1. additional copper atom in the amorphous La₂Si₂O₇ matrix, q = +1 e, averaged over the simulation cells: r2SCAN+rVV10 on r2SCAN geometries (remark: not checked against measurements; a learned potential made the glass) energy barrier to migrate 10 Å from the most stable site 1.46 eV
2. OH-covered a-SiO₂ with 4.1 OH nm⁻², reaction O-H* + O-SiMe2Cl* → (O)2SiMe2* + HCl (later ligand exchange; following O-H* + SiMe2Cl2 → O-SiMe2Cl* + HCl; the grafted Si is bonded to one O of the surface), 1.45 nm² supercell: HSE06-D3(BJ)//r2SCAN+rVV10 (remark: not checked against measurements; one patch of a glass that a learned potential made) energy change of reaction, final state = separated products 0.64 eV, energy change of reaction up to the adsorbed products 0.32 eV, E_des of the gaseous product 0.33 eV
3. Co_3 on TiN(111) where O fully occupies the sites of the next N layer and one O in three carries H, non-reacted adsorption configuration: r2SCAN+rVV10 (remark: this method missed its lab check; rests on an intact structure that is metastable against reacting with the surface; an idealized termination) energy change on going from the flat-lying to the heaped or upright form -0.53 eV
4. monoclinic Ga2O3, Tc on Ga's site, charge +3, spin 1/2, on the Ga site with 4 O at a mean 1.84 Å, about Cs symmetry, nucleus: O with 1 Tc at 1.73 Å and 2 Ga at 2.19 to 2.20 Å, 1.73 Å from the atom with the most spin: PBEsol on HSE06 geometries isotropic part of the ¹⁷O hyperfine tensor -4.56 MHz, ¹⁷O anisotropic HFCC A_aniso (A∥ = A_iso + 2A_aniso) -14.5 MHz, ¹⁷O quadrupolar coupling constant C_Q 3.83 MHz, ∫(ρ↑ − ρ↓) dV over the atom's Voronoi cell 0.080 electrons
5. a free-standing (001) film of 6 cation layers cut from monoclinic (P21/c) Hf0.5Zr0.5O2, Hf and Zr in alternate planes, 2×1 cell, bare, doped with 1 Mg for Hf and 1 O vacancy per 53 Å² cell, dopants in the second cation layer at the face with the lower vacuum level before doping: r2SCAN+rVV10 (remark: this method missed its lab check) E_seg (vs. film center, < 0 favorable) -0.450 eV per Mg
6. clean β-Si₃N₄(0001) slab, F atom (in CHF; bonded to C) of reacted CHF3 (split into CHF (on N) and 2 × F (on Si)), surface coverage 0.67 nm⁻²: r2SCAN on r2SCAN+rVV10 geometries (remark: the surface is metastable, as it has a lower form; other products may be lower; less sure, as electrons probably drifted into a level that the hole pulls down) QTAIM charge of F in the presence of the core hole, including the hole's charge 0.06 e, extra electrons in the adsorbate's Bader volumes with the core hole relative to the ground state (overestimate of charge transfer) 0.47
7. the reaction NH3* → NH2* + H* on Ru(0001) precovered with 2.9 CH2CHCH2 per nm², 1.02 nm² cell: rev-vdW-DF2 r(N···H) of the scissile bond in the transition structure 1.55 Å, ν_imag of the transition state (magnitude, slab frozen) 1083 cm^-1, q_Bader(ads) at the TS -0.31 e, ZPE(TS) − ZPE(reactant state) -0.28 eV
8. amorphous form of AlOF, ligand transfer F* + CCl4 → Cl* + CFCl3, which hands Cl to a top Al atom (originally bonded to 4 F and 2 O), 1.39 nm² supercell: HSE06-D3(BJ)//r2SCAN+rVV10 (remark: r2SCAN+rVV10 missed its lab check on barriers; a higher saddle may lie on the way; one site of one small amorphous model; the starting site has a lower form) activation barrier relative to the adsorbed state 1.36 eV, E_TS relative to the separated reactants 0.79 eV, reverse barrier height referenced to the adsorbed products 0.15 eV
9. Rh [Fm-3m], cleavage through a sheet of W on Rh sites in the (111) plane, 4.0 W per nm² or 1 per 4 primitive cells of the plane, neutral cell, cut between atomic planes 2.19 Å apart: PBEsol on rescaled r2SCAN geometries (remark: not checked against measurements; may be of another magnetic state) relaxed cleavage energy (sum over both faces) 5.25 J m-2
10. monoclinic ZrO2 [P21/c], Tc on Zr's site, net spin 1 μB at charge -2 and 2 μB at charge -3: DD-r2SCAN (remark: the spin is unsure; a lower electronic state was found; one charge is never the lowest (negative U); one vibration describes it poorly; such barriers missed their lab check, and real ones can be far lower) electron capture barrier E_b (classical, CCD, initial charge state q = -2) 0.71 eV
11. reaction Mo(C6H6)2* → Mo(cyclo[CCHCHCHCHCH])(C6H6)* + H* on Si-terminated tetragonal MoSi2(112) precovered with 4.8 I per nm², supercell area of 1.65 nm²: harmonic transition-state theory on optB88-vdW//rev-vdW-DF2 (remark: the same calculation in rev-vdW-DF2 missed its lab check on clean surfaces' barriers; includes a transfer of charge that depends on the cell, and is probably overstated; the surface itself rearranges; the layer rearranges into a higher form than its reference, and a lower one may exist; only an estimate, as no saddle converged; may be too fast, as any rise to the separated fragments isn't counted) log10 of the rate constant of the forward reaction in s⁻¹ at 200 °C -2.0, log10 of the rate constant of the forward reaction in s⁻¹ at 300 °C 0.4, log10 of the rate constant of the forward reaction in s⁻¹ at 400 °C 2.1
12. InAs(111)B-2×2 free of foreign adsorbates, reaction SiH4(g) → SiH3* + H* (dissociative adsorption) at two atoms of one trimer (bare As and bare As), 1.92 nm² supercell: RPBE//r2SCAN+rVV10 (remark: not checked against measurements) binding energy before reaction (negative if bound) 0.19 eV